Simulation summary

compound & symmetry & case & theory & remark & surface energy γ [J/m2] & observed \\
\hline
Cu3Se2 & P-421m & (100) surface, 12.5 Å film & r2SCAN+D3(BJ) & doubtful: it includes the strain energy of another functional's geometry & 1.38 & - \\
monoclinic ordered TiSi$_{0.5}$Ge$_{0.5}$ & C2/m & (010) surface plane, 7.3 Å thick film & r2SCAN+SOC & doubtful: it includes the strain energy of another functional's geometry & 1.69 & - \\
tetragonal ordered Zn$_{0.5}$Cd$_{0.5}$Te & I$\bar{4}$2d & (110) surface plane, 6.7 Å thick film & MACE-MPA-0 (machine-learned potential) & - & 0.19 & - \\
rhombohedral Co2 Ni2 Pt1 & R3m & (11$\bar{2}$0) surface plane, 3.9 Å thick film & DFT-PBE & doubtful: it includes the strain energy of another functional's geometry & 2.46 & - \\
rhombohedral Al1 Mg1 & R$\bar{3}$m & (10$\bar{1}$0) surface plane, 3.5 Å thick film & DFT-PBEsol & - & 0.93 & - \\
YAlO3 & R-3c & (11-20) surface, 5.3 Å film & DFT-PBEsol & - & 1.34 & - \\
Cu2O & Pn-3m & (111) surface, 7.3 Å film & DFT-PBE & doubtful: it includes the strain energy of another functional's geometry & 0.70 & - \\
SiC & P3m1 & (11-20) surface, 9.3 Å film & optB88-vdW & doubtful: it includes the strain energy of another functional's geometry & 2.91 & SiC (phase not stated): mean surface energy 2.8 J/m² (ceramic) \\
orthorhombic ordered Ga$_{0.2}$Al$_{0.8}$As & Imm2 & (010) surface plane, 10.1 Å thick film & SevenNet-0 (machine-learned potential) & - & 0.60 & - \\
rhombohedral As1 Ga2 In3 P4 & R3m & (11$\bar{2}$0) surface plane, 8.2 Å thick film & DFT-PBE & - & 0.55 & - \\
δ′-NbN & P63/mmc & (10-10) surface, 5.0 Å film & DFT (r2SCAN) & - & 2.16 & - \\
alpha-ZnP2 & P43212 & (001) surface, 13.8 Å film & DFT-PBEsol & - & 0.60 & - \\
L10 FePd & - & (110) surface plane, 9.6 Å thick film & MACE-MPA-0 (machine-learned potential) & - & 1.73 & - \\
B1 ZrN & - & (110) surface plane, 8.0 Å thick film & DFT-PBEsol & - & 2.93 & - \\
rock-salt PbSe & Fm$\bar{3}$m & (110) surface plane, 4.4 Å thick film & SevenNet-0 (machine-learned potential) & - & 0.16 & - \\
orthorhombic NiGe & - & (010) surface plane, 7.0 Å thick film & DFT (LDA) & doubtful: it includes the strain energy of another functional's geometry & 1.82 & - \\
orthorhombic Ge1 Ni1 Pt1 Si1 & Pmn2$_{1}$ & (100) surface plane, 7.0 Å thick film & MACE-MPA-0 (machine-learned potential) & - & 1.34 & - \\
Mo2NiB2 & Immm & (010) surface, 4.5 Å film & DFT (r2SCAN) & doubtful: it includes the strain energy of another functional's geometry & 3.05 & - \\
MnP-type NiSi & - & (001) surface plane, 11.2 Å thick film & AM05 & doubtful: it includes the strain energy of another functional's geometry & 2.21 & - \\
hexagonal Al2 C1 O1 & P$\bar{6}$m2 & (11$\bar{2}$0) surface plane, 5.2 Å thick film & DFT-PBEsol & doubtful: it includes the strain energy of another functional's geometry & 1.45 & - \\
InY2AlN4 & P3m1 & (11-20) surface, 7.2 Å film & DFT-PBEsol & - & 1.06 & - \\
monoclinic ordered W$_{0.5}$Mo$_{0.5}$Si$_{2}$ & C2/m & (100) surface plane, 4.1 Å thick film & MACE-MPA-0 (machine-learned potential) & - & 2.11 & - \\
H2Cd2O2BrCl & P3m1 & (11-20) surface, 9.2 Å film & PBE+D3 & doubtful: it includes the strain energy of another functional's geometry & 0.61 & - \\
orthorhombic tridymite (SiO2) & C2221 & (110) surface, 4.4 Å film & DFT-PBEsol & - & 0.57 & SiO2 (phase not stated): mean surface energy 0.3 J/m² \\